First-principles data

With DFT-PBEsol, we obtain for Pb substituting for Sb in AuSb2 in Pa-3 (1 in 16) a density of states within about 0.4 eV of the Fermi level of 0.442 states/eV per atom.

With PBE+D3(BJ), we obtain for NbW$_3$S$_4$Te$_4$ in R3m (remark: doubtful) a density of states within about 0.4 eV of the Fermi level of 0.282 states/eV per atom.

Calculations on Li$_2$Fe$_2$CS in P4mm with DFT-PBEsol (remark: doubtful) yield a density of states within about 0.4 eV of the Fermi level of 0.478 states/eV per atom.

With r²SCAN+D4, we obtain for a neutral vacancy on the zinc sublattice in Au$_2$ZnSiO$_4$ in P$\bar{3}$m1 (32-atom supercell) (remark: doubtful) a density of states within about 0.4 eV of the Fermi level of 0.626 states/eV per atom.

With DFT-PBE, we obtain for V substituting for W in WSiC2 in R3m (1 in 7) a density of states within about 0.4 eV of the Fermi level of 0.405 states/eV per atom.

With DFT-PBE, we obtain for Y substituting for Ca in CaCu5 in P6/mmm (1 in 6) a density of states within about 0.4 eV of the Fermi level of 0.404 states/eV per atom.

With DFT-PBEsol, we obtain for TaNbMoP$_3$ in P3m1 (+1% biaxial strain in the (0001) plane) a density of states within about 0.4 eV of the Fermi level of 0.356 states/eV per atom.

With r²SCAN+rVV10, we obtain for gallium at the aluminum position in full-Heusler TiRu$_2$Al (1 of 8 replaced) (remark: doubtful) a density of states within about 0.4 eV of the Fermi level of 0.709 states/eV per atom.

With revTPSS, we obtain for a neutral vacancy on the carbon sublattice in MgCu$_2$ZrC$_2$ in P4/mmm (24-atom supercell) a density of states within about 0.4 eV of the Fermi level of 0.506 states/eV per atom.

With DFT-r2SCAN, we obtain for Sn$_2$GePb in P3m1 a density of states within about 0.4 eV of the Fermi level of 0.152 states/eV per atom.

Calculations on neutral interstitial gallium in lacunar spinel GaNb$_4$Se$_8$ (26-atom supercell) with RPBE yield a density of states within about 0.4 eV of the Fermi level of 0.394 states/eV per atom.

Calculations on Ru$_3$Ir in P$\bar{3}$m1 with DFT-r2SCAN yield a density of states within about 0.4 eV of the Fermi level of 0.829 states/eV per atom.